First-principles data

When a neutral C monovacancy in antiperovskite Y3TlC in Pm-3m (relative to the pure elements, supercell of 40 atoms) is calculated with SevenNet-0+D3(BJ) (machine-learned potential), the ΔEf is 1.92 eV.
When a neutral Mo vacancy (next to 3 S and 3 Te) in Mo2S3Te in P3m1 (24-atom cell, from the pure elements) is calculated with PET-OMat-S+D3(BJ) (machine-learned potential), the ΔEf is 3.80 eV.
We ran DFT (PBE) on a neutral Zn monovacancy (site 4 of 7) in CdZn11 in Pmm2 (24-atom simulation cell, Zn-rich chemical potentials) and found that its ΔEf is 0.20 eV.
We ran DFT (PBEsol) on a neutral Si monovacancy (next to 3 N and 1 O) in BaSi6N8O in Imm2 (relative to the pure elements, supercell of 32 atoms) and found that its ΔEf is 11.77 eV.
We ran DFT (PBE) on a neutral Ti monovacancy in B2 TiRu (32-atom simulation cell, Ru-rich chemical potentials) and found that its ΔEf is 2.36 eV.
When the neutral vacancy (site 2 of 2) in graphite (C) in P63/mmc (relative to the pure elements, supercell of 48 atoms) is calculated with DFT-LDA (remark: doubtful), the ΔEf is 8.20 eV.
When a neutral C monovacancy (next to 2 Ta and 4 Ti) in TiTaC2 in Pmm2 (relative to the pure elements, supercell of 32 atoms) is calculated with SevenNet-l3i5 (machine-learned potential), the ΔEf is -0.70 eV.
We ran PET-OMat-S (machine-learned potential) on a neutral Ta-on-Mo antisite (site 1 of 2) in TaWMo2S8 in Pmm2 (24-atom cell, from the pure elements) (remark: doubtful: it includes the strain energy of another functional's geometry) and found that its ΔEf is -0.50 eV.
We ran r2SCAN meta-GGA on a neutral Ge-on-Si antisite defect (site 3 of 3) in GeSi3C3Sn in P3m1 (relative to the pure elements, supercell of 32 atoms) and found that its ΔEf is 0.86 eV.
When a neutral native C interstitial in ordered Sn0.2Si0.8C in P3m1 (relative to the pure elements, supercell of 30 atoms) is calculated with DFT (PBEsol), the ΔEf is 5.29 eV.
When a neutral N monovacancy (next to 2 Mo and 4 W) in ordered W0.5Mo0.5N in Pmm2 (relative to the pure elements, supercell of 32 atoms) is calculated with PET-OMAD-S (machine-learned potential), the ΔEf is 0.79 eV.
When a neutral N vacancy (next to 1 In and 5 Sc) in YSc3InN5 in Cm (30-atom cell, from the pure elements) is calculated with DFT-LDA, the ΔEf is 3.32 eV.
We ran PBE+D3 on a neutral Sn monovacancy (site 2 of 2) in SnGe2 in P3m1 (24-atom simulation cell, Sn-rich chemical potentials) (remark: doubtful: it includes the strain energy of another functional's geometry) and found that its ΔEf is 1.31 eV.
When a neutral Sb monovacancy in Ga2AlAs2Sb in Imm2 (relative to the pure elements, supercell of 30 atoms) is calculated with DFT (PBEsol) (remark: doubtful: it includes the strain energy of another functional's geometry), the ΔEf is 2.64 eV.
We ran MACE-MPA-0 (machine-learned potential) on a neutral O monovacancy (site 2 of 2) in BaSr2Ti3O9 in P-3m1 (relative to the pure elements, supercell of 30 atoms) and found that its ΔEf is 4.95 eV.
When a neutral vanadium monovacancy in Nb2VN3 in P-6m2 (relative to the pure elements, supercell of 24 atoms) is calculated with PET-OMat-S (machine-learned potential), the ΔEf is 3.84 eV.
When a neutral C-on-Ge antisite defect in Si3CGe2 in Cm (relative to the pure elements, supercell of 30 atoms) is calculated with DFT (PBE), the ΔEf is 0.97 eV.
We ran rev-vdW-DF2 on a neutral V interstitial in MoVTe4 in P-6m2 (24-atom cell, from the pure elements) and found that its ΔEf is 0.38 eV.
When a neutral Mg monovacancy (site 3 of 4) in ordered Mg0.8Cd0.2Se in Cm (relative to the pure elements, supercell of 30 atoms) is calculated with r²SCAN+rVV10 (remark: doubtful: it includes the strain energy of another functional's geometry), the ΔEf is 5.77 eV.
When a neutral W-on-Te antisite defect (site 1 of 4) in ordered W0.75Mo0.25SeTe in P3m1 (relative to the pure elements, supercell of 36 atoms) is calculated with MACE-MPA-0 (machine-learned potential) (remark: doubtful: it includes the strain energy of another functional's geometry), the ΔEf is 3.47 eV.
When a neutral O interstitial in MgCdZn2O4 in Pm (32-atom cell, from the pure elements) is calculated with DFT (PBEsol), the ΔEf is 1.22 eV.
When a neutral Cu vacancy (9-fold site) in Cu2Sb in P4/nmm (24-atom cell, Sb-rich) is calculated with PBE+D3(BJ) (remark: doubtful: it includes the strain energy of another functional's geometry), the ΔEf is 0.42 eV.
When a neutral native Te interstitial in GeBi3SbTe7 in P3m1 (relative to the pure elements, supercell of 36 atoms) is calculated with rev-vdW-DF2 (remark: doubtful), the ΔEf is 1.94 eV.
We ran WC on a neutral H interstitial in ordered Ga0.5Al1.5O3 in Pm (relative to the pure elements, supercell of 30 atoms) (remark: doubtful: it includes the strain energy of another functional's geometry) and found that its ΔEf is 2.61 eV.